When cubic ordered Zn$_{0.75}$Cd$_{0.25}$Se (P$\bar{4}$3m) is calculated with DFT (PBEsol), the formation energy from the elements is -0.63 eV atom⁻¹.
We ran PET-OMat-S (machine-learned potential) on monoclinic MgBiS$_2$I (C2/m) and found that its formation energy from the elements is -0.81 eV atom⁻¹.
We ran r2SCAN meta-GGA on tetragonal AuAg$_2$In (I4/mmm) and found that its formation energy from the elements is -0.12 eV atom⁻¹.
We ran HSE06 hybrid DFT on hexagonal ordered Na$_{0.5}$Li$_{0.5}$Se (P$\bar{6}$m2) and found that its formation energy from the elements is -0.93 eV atom⁻¹.
We ran PET-OMat-S (machine-learned potential) on tetragonal Y$_2$RhNi (P4/mmm) and found that its formation energy from the elements is -0.61 eV atom⁻¹.
When GaAlTeS (P3m1) is calculated with DFT-LDA, the formation energy from the elements is -0.56 eV atom⁻¹.
We ran HSE06 hybrid DFT on trigonal ordered Hf$_{0.2}$Zr$_{0.8}$Se$_2$ (P$\bar{3}$m1) (remark: doubtful: it includes the strain energy of another functional's geometry) and found that its formation energy from the elements is -1.54 eV atom⁻¹.
When ZrPbO4 (I41/a) is calculated with HSE06 hybrid DFT (remark: doubtful: it includes the strain energy of another functional's geometry), the formation energy from the elements is -2.17 eV atom⁻¹.